## Al₅InP₄As₂ (P3m1)
PET-MAD-S 1.6 (machine-learned potential) results
wavenumber of the lowest-lying optical phonon at the Brillouin zone centre (negative if imaginary): 40.32 cm⁻¹

## ordered In₀.₂₅Ga₀.₇₅N (P4̄m2), uniaxial [100] strain of +1.5%
PBEsol on HSE06 bands with spin–orbit coupling results
isotropically averaged electron mobility μ_e at 300 K: 1940 cm²/Vs
electron mobility parallel to the applied stress at 300 K: 1980 cm²/Vs
μ_n (⊥ stress, avg., 300 K): 1920 cm²/Vs
hole mobility at 300 K averaged over x, y and z: 83.60 cm²/Vs
μ_p (∥ stress, 300 K): 22.75 cm²/Vs
μ_p (⊥ stress, avg., 300 K): 114.0 cm²/Vs

## FePt5 (Cmmm)
AM05 results
heat of formation: -0.14 eV atom⁻¹

## Al₃AgFeMn (I4/mmm)
PET-OMat-S (machine-learned potential) results
G_H: 49.86 GPa
polycrystalline Young's modulus (Hill): 130.9 GPa
ω_max(Γ) of the simulation cell: 364.3 cm⁻¹
mixing enthalpy with respect to P4/mmm Fe₂AgAl₃ and P4/mmm Mn₂AgAl₃: 22.00 meV per atom
Poisson's ratio (Hill): 0.312
aggregate compressional wave velocity V_P: 5.528 km/s